First-principles data

heterostructure of monolayer BN on polar monolayer CuBiP2Se6, √7×√7 on 1×1 cells, rotated by 19°, the polar layer strained to fit, as the polar layer's dipole switches from away from BN to toward it
functional: rev-vdW-DF2 with spin-orbit coupling
remark: not checked against measurements
relative electrostatic potential shift ΔV_avg (BN atomic-site average minus polar-layer atomic-site average): 0.298 V